Task: estimate the optB86b-vdW result for monoclinic As$_2$BeMgP$_2$Si$_2$ (C2, No. 5) (remark: doubtful: it includes the strain energy of another functional's geometry).
Answer: formation energy per atom -0.3 eV atom⁻¹

Task: estimate the vdW-DF-cx result for orthorhombic Nb$_2$Pt$_5$Ta$_2$ (Immm, No. 71) (remark: doubtful: it includes the strain energy of another functional's geometry).
Answer: formation energy per atom -0.5 eV atom⁻¹

Q: What does DFT-PBEsol give for monoclinic Cu$_5$Rh$_2$ (C2/c, No. 15)?
A: The formation energy per atom is 0.1 eV atom⁻¹.

Task: estimate the PET-OMAD-S (machine-learned potential) result for Ti2VC2 (C2/m).
Answer: formation energy per atom -0.7 eV atom⁻¹